| crystal | space group | system | theory | D(E) averaged from about 0.2 eV below to about 0.2 eV above E_F [states/eV per atom] | ⟨v_F⟩ [10⁵ m/s] | DOS spin polarization near E_F [%] | largest atomic spin magnetic moment [μ_B] |
|---|---|---|---|---|---|---|---|
| MnNiAl₂ | #123 | - | rVV10 | 0.546 | 3.700 | -47.53 | 1.021 |
| FeCoNi | P3m1 | on the lattice of FeCoPd | r2SCAN | 1.187 | 2.735 | -76.73 | 3.004 |